First-principles data

[RPBE//rev-vdW-DF2] the reaction CH3NH* → CH3N* + H* on W(110): activation barrier relative to the adsorbed reactant = 0.45 eV
[r2SCAN] Ru (ruthenium) in P6₃/mmc, O interstitial at the (0001) I1 stacking fault (remark: not checked against measurements): segregation energy at the lowest-energy site in the fault (negative = bound) = -0.837 eV
[harmonic transition-state theory on r2SCAN+rVV10//rev-vdW-DF2] SiCl(CH₃)₃* → Si(CH₃)₃* + Cl* on Mo(110) (remark: the same calculation in rev-vdW-DF2 missed its lab check on barriers): log₁₀ of the forward rate constant k_f (s⁻¹) at 200 °C = 8.1, log₁₀ of the forward rate constant k_f (s⁻¹) at 300 °C = 8.8, log₁₀ of the forward rate constant k_f (s⁻¹) at 400 °C = 9.3, log10 of the site-normalized backward rate constant in s⁻¹ at unit coverages, 300 °C = -5.7, log10 of the reaction probability per gas-surface collision at 300 °C = -0.6
[r2SCAN+rVV10] amorphous La2O3, reaction La-O + HF → La-F + H-O of one molecule with one La-O bond, at one 2.39 Å bond picked as typical, with the attacked La bonded to 6 O, and the leaving O to 4 La at angles of 91°, 99° and 159° to the bond, in the product (remark: a learned potential made the glass; other bonds change too; the molecule falls apart with no barrier; the attacked bond doesn't fully break): leaving-group distance d(La–O_lg) at the attacked La = 2.54 Å, distance from the molecule-derived F to the attacked La site = 3.06 Å, F(molecule)–H(transferred) distance = 1.74 Å, distance between the leaving-group oxygen and the transferring hydrogen = 0.98 Å
[ωB97M-V//ωB97X-D3(BJ)] gas-phase dissociative electron attachment e⁻ + SnH3(SiMe3) → SnH3⁻ + SiMe3 (remark: not checked against measurements): thermodynamic energy threshold E_thr at 0 K = 1.13 eV
[ωB97X-D3(BJ)] gaseous Mo(NH3), name: amminemolybdenum (remark: a ground state's spin is unsure): net Hirshfeld charge on the Mo atom = -0.17 e, Hirshfeld charge of the ammine ligand = 0.17 e, Hirshfeld spin on Mo = 5.85, NH3 Hirshfeld spin population = 0.15
[r2SCAN] a Si dangling bond (backed by three C) with added O near the interface of SiO2 on the polar faces of 4H-SiC, 0.8 Å into the 4H-SiC from interface 1, the Si face, (0001), of 4H-SiC against SiO2 (remark: one site in one model; the site was built around H, so may be tight; a lower structure may be missing; not checked against measurements): binding energy of O relative to a free O atom (positive if bound), charge state 0 before and after binding = 4.71 eV
[r2SCAN] V-doped m-HfO₂ (space group P21/c), 12.5% V and 3.12% charge-compensating vacancies on the cation sites, cell and ions relaxed to zero stress, single Hf₂₇V₄O₆₄ SQS cell (remark: not checked against measurements): pseudocubic short-axis length = 5.078 Å, length of the middle pseudocubic axis = 5.119 Å, length of the longest pseudocubic cell edge = 5.334 Å
[scalar-relativistic r2SCAN] isolated neutral Al–Au atom pair, lowest state identified, spin-unrestricted SCF: number of unpaired electrons (n_α − n_β) at r = 1.3 Å = 0.00, number of unpaired electrons (n_α − n_β) at r = 1.4 Å = 0.00, number of unpaired electrons (n_α − n_β) at r = 1.5 Å = 0.00, number of unpaired electrons (n_α − n_β) at r = 1.6 Å = 0.00, number of unpaired electrons (n_α − n_β) at r = 1.8 Å = 0.00, number of unpaired electrons (n_α − n_β) at r = 2 Å = 0.00
[PBEsol] polar orthorhombic (Pca21) HfO2 with Sr on 3.12% of the cation sites and compensating vacancies on 1.56% of the O sites, (001) film at -3% biaxial strain, one quasi-random Hf31SrO63 cell, uniform polarization reversal with oxygen crossing the cation planes, through Pbcm (remark: not checked against measurements): transition-state energy for polarization switching, relative to the initial polar state = 122.4 meV per formula unit, energy of the polarization-reversed state with respect to the starting state, for a fixed dopant arrangement = -0.2 meV per formula unit, P_s along c (ΔP/2) = 64.1 μC/cm²
[ωB97M-V//ωB97X-D3(BJ)] the gas-phase dissociation Co(O)H⁺ (rearranged) → CoH⁺ + O (remark: not checked against measurements; unsure, as CCSD(T) disagrees): 0 K dissociation energy = 5.34 eV
[r2SCAN-D4//ωB97X-D3(BJ)] gaseous NbFCl, name: chlorofluoroniobium (remark: not checked against measurements): vertical ionisation energy (VIE) = 8.43 eV, adiabatic IE = 8.16 eV, EA_vert = 0.76 eV
[B2GP-PLYP-D3(BJ)//ωB97X-D3(BJ)] gas-phase dissociative electron attachment e⁻ + CuCl(SMe2) → CuCl⁻ + Me2S (remark: not checked against measurements): thermodynamic energy threshold E_thr at 0 K = 0.56 eV
[ωB97M-V//ωB97X-D3(BJ)] electron-impact cracking of TiClBr₃ gas to TiClBr₂⁺ + Br + 2e⁻ (remark: not checked against measurements): thermodynamic energy threshold E_thr at 0 K = 11.86 eV
[RPBE] ScAl₂ in Fd3̄m, V_Al defect (remark: the same calculation in r2SCAN missed its lab check on diffusion in compounds): diffusion barrier = 0.49 eV, activation energy for diffusion (formation + migration), stoichiometric crystal at 300 °C = 1.88 eV
[harmonic transition-state theory on r2SCAN+rVV10//rev-vdW-DF2] reaction Ti(N(CH3)2)(Cp)* → Ti(N(CH3)2)* + (Cp)* on Al-terminated Al3Ti(110) (remark: the same calculation in rev-vdW-DF2 missed its lab check on barriers; the program warned about an electronic state): log₁₀ of the forward rate constant k_f (s⁻¹) at 200 °C = -11.0, log₁₀ of the forward rate constant k_f (s⁻¹) at 300 °C = -6.7, log₁₀ of the forward rate constant k_f (s⁻¹) at 400 °C = -3.6, log10 of the site-normalized backward rate constant in s⁻¹ at unit coverages, 300 °C = 5.0
[r2SCAN] In atom inserted into amorphous Ti₄₂C₁₇N₄₁, relaxed from the largest voids, site-averaged (remark: a learned potential made the glass): Bader charge of In at its equilibrium site = 0.73 e, QTAIM atomic volume of In at the equilibrium position = 19.0 Å3, magnetic moment of In at its equilibrium site = 0.0 μ_B, equilibrium distance between In and the closest atom = 2.28 Å
[PBEsol on HSE06 geometries] B4 zinc oxide, Cr_Zn defect, charge +2, spin 1, about C3v symmetry, nucleus: O with 4 Zn at 1.94 to 1.99 Å, 3.77 Å from the atom with the most spin, mean of 3 alike: ¹⁷O hyperfine coupling (A_xx + A_yy + A_zz)/3 = -0.61 MHz, anisotropic ¹⁷O hyperfine coupling constant b (A∥ = a + 2b) = -0.18 MHz, ¹⁷O quadrupolar coupling constant C_Q = 0.36 MHz, net spin within the atom's Voronoi cell = 0.001 electrons
[PBEsol ΔSCF on r2SCAN+rVV10 geometries] a-SiO₂ with OH coverage of 4.1 nm⁻², C atom (in C9H24HfN3; bonded to 3 H and C; one of 3 alike) of the adsorbed product of the step O-H* + Hf(NEtMe)4 → O-Hf(NEtMe)3* + HNEtMe, adsorbed at an areal density of 0.69/nm² (remark: not checked against measurements; one small patch, and a learned potential made the glass; the surface is metastable, as it has a lower form; the product may have lower forms): C 1s XPS chemical shift with respect to C bonded to 3 H and one C in gaseous tetrakis(ethylmethylamido)hafnium = 0.11 eV
[r2SCAN+rVV10] silicon-doped Hf₀.₅Zr₀.₅O₂ in the polar Pca2_1 phase, Si on 6.25% of cation sites, -2% biaxial strain relative to the polar phase's (001) plane, lowest-energy orientation for this phase, one Hf₁₅Zr₁₅Si₂O₆₄ SQS cell (remark: not checked against measurements): pseudocubic short-axis length = 4.922 Å, length of the middle pseudocubic axis = 5.096 Å, length of the longest pseudocubic cell edge = 5.188 Å
[HSE06-D3(BJ)//r2SCAN+rVV10] amorphous HfO₂ with 6.7×10¹⁴ OH/cm², reaction O-H* + Hf(NMe2)4 → O-Hf(NMe2)3* + HNMe2 (Hf(NMe2)4 = tetrakis(dimethylamido)hafnium) at a full inhibitor layer of pyrrole (bound by pyrrole + OH* → C4H4N* + H2O; 3.3 per nm²), less one molecule per cell,, 1.19 nm² surface unit cell (remark: not checked against measurements; one patch of a glass that a learned potential made): E(adsorbed products) − E(separated reactants) = -2.50 eV, reaction energy between isolated reactants and isolated products = -1.14 eV
[r2SCAN-D4//PBE0-D3(BJ)] gas-phase reaction Mo(NEtMe)6 → Mo(NHMe)(NEtMe)5 + C2H4 (remark: not checked against measurements; the program warned about an electronic state): one-step activation enthalpy at 298 K = 242.7 kJ/mol
[r2SCAN + spin-orbit coupling] Y₅Ge₃ in P6₃/mcm, at the r2SCAN equilibrium geometry: resistivity–mean free path product for transport along a, constant-λ approximation = 51.4 ×10⁻¹⁶ Ω m², product of bulk resistivity and electron mean free path for current along c, with constant mean free path = 33.1 ×10⁻¹⁶ Ω m², resistivity times electron mean free path (same λ for all states, from the directional mean of the conductivity) = 43.4 ×10⁻¹⁶ Ω m²
[rev-vdW-DF2//r2SCAN+rVV10] amorphous Si3N4 with 4.3 NH2 and 4.3 NH per nm², reaction [C5H7O2]* + Hf(MeCp)2Me(OMe) → Me* + [C5H7O2]Hf(MeCp)2(OMe) (Hf(MeCp)2Me(OMe) = methoxo(methyl)bis(methylcyclopentadienyl)hafnium) at a full inhibitor layer of acetylacetone (enol) (bound by Hacac + NH2* → C5H7O2* + NH3; 3.4 per nm²), less one molecule per cell,, 1.16 nm² cell (remark: not checked against measurements; its edge-sharing tetrahedra may be unusually reactive; one patch of a glass that a learned potential made; the slab has a lower form): E(adsorbed products) − E(separated reactants) = -1.57 eV, reaction energy between isolated reactants and isolated products = -0.65 eV